Crystal & Symmetry & Case & Method & Remark & VBM depth below vacuum [eV] \\
\hline
In$_{2}$SeS & No. 156 & free-standing 2D crystal, 1 layer & TPSS & doubtful & 6.34 \\
Mg$_{2}$PBr(11-20) surface & No. 160 & 12.7 Å film & DFT-PBE & - & 5.10 \\
Mg$_{2}$CdHg$_{2}$S$_{5}$(100) surface & No. 119 & 6.1 Å film & HSEsol & doubtful: the cells may differ in a second way, such as a distortion that only some of them made, so their differences needn't come from the stated change & 6.32 \\
ScCdInO$_{4}$(11-20) surface & No. 160 & 3.5 Å film & DFT (LDA) & - & 6.38 \\